First-principles data

α-cristobalite SiO2(101) with 4.9 single silanols per nm², band of the rock of CH3 bonded to N (mixed with the bend of OH bonded to Si; antisymmetric N-C stretch of CH3 bonded to N; the 3rd highest in wavenumber of 3 such; one mode per cell) at the reacting site after the step O-H* + Mo(NMe2)4 → O-Mo(NMe2)3* + HNMe2, 1.6 nm² cell | GGA-PBEsol (remark: such values missed their lab check in r2SCAN+rVV10; the product may have lower forms) | vibrational frequency in the harmonic approximation: 987 1/cm
bare Mo(110), band of the C-H stretch of CH3 bonded to C (the higher in wavenumber of 2 such; 2 modes per cell) at the reacting site after the step SiH3(NiPr2) → SiH3* + NiPr2*, 1.1 nm² cell | r2SCAN+rVV10 (remark: such values missed their lab check in r2SCAN+rVV10; the product may have lower forms) | intensity-weighted ⟨ν̃_harm⟩: 3059 1/cm | anharmonic wavenumber estimated from a Morse potential: 2914 1/cm | harmonic vibrational frequency upon H-to-D isotopic substitution: 2250 1/cm